bare NiSi(010), in the setting Pnma, whose b is the shortest axis, aniline adsorbed, 1.13 nm² cell
functional: r2SCAN+rVV10
remark: the slab has a lower form
shortest adsorbate–surface C–Si distance (C of the adsorbate, Si of the surface): 2.01 Å
shortest adsorbate–surface C–Ni distance (C of the adsorbate, Ni of the surface): 2.11 Å
greatest lengthening of any carbon–carbon bond in the molecule upon adsorption: 11 %
net QTAIM (Bader) charge of the adsorbed species: -1.31 e

bare (001) face of TiSi2 in the C54 structure (Strukturbericht notation), dicarbonyl(cyclopentadienyl)(ethyl)ruthenium adsorbed, 1.57 nm² cell
functional: r2SCAN+rVV10
remark: includes a rearrangement of the surface; the adsorbed molecule has a nearly broken bond; the slab has a lower form
shortest adsorbate–surface C–Si distance (C of the adsorbate, Si of the surface): 1.86 Å
shortest adsorbate–surface O–Si distance (O of the adsorbate, Si of the surface): 1.79 Å
shortest adsorbate–surface C–Ti distance (C of the adsorbate, Ti of the surface): 2.16 Å
Δd_max(C–O)/d0 upon adsorption: 28 %
net QTAIM (Bader) charge of the adsorbed species: -4.56 e